Computed values

ωB97M-V/SMD//B3LYP-D4 gives the second intermediate in the aqueous cleavage of the Ti-N bond of Ti(OH)3-NHTi(OH)3 (a cluster model of the oxidised surface of a nitride of Ti) by H2PO4⁻ (3 further explicit waters, etchant at 1 mol/L, a path on which the metal first binds the new group; at this point: with the bond whole and a new group other than water on the metal) a Wiberg bond index of the Ti–N bond to the leaving group of 0.57, an IAO-derived charge of the titanium center of 1.46 e and an intrinsic atomic orbital (IAO) charge of the departing nitrogen of -0.90 e.